{"compound": "Zn₇SeTe₆", "space_group": "#160", "method": "PET-OMAD-S (machine-learned potential)", "G_VRH [GPa]": 23.33, "Hill-averaged Young's modulus [GPa]": 60.54, "elastic constant C11 [GPa]": 86.79, "elastic constant C12 [GPa]": 34.16, "elastic constant C13 [GPa]": 28.53, "elastic constant C33 [GPa]": 93.10}
{"compound": "Sr2ZrSnO6", "space_group": "C2/m", "method": "MACE-MPA-0 (machine-learned potential)", "G_VRH [GPa]": 75.48, "Hill-averaged Young's modulus [GPa]": 193.0, "Poisson's ratio (Voigt–Reuss–Hill average)": 0.279, "longitudinal wave velocity of the polycrystalline aggregate [km/s]": 6.573, "polycrystalline transverse sound velocity [km/s]": 3.642, "elastic-constant Debye temperature T_D [K]": 500.7}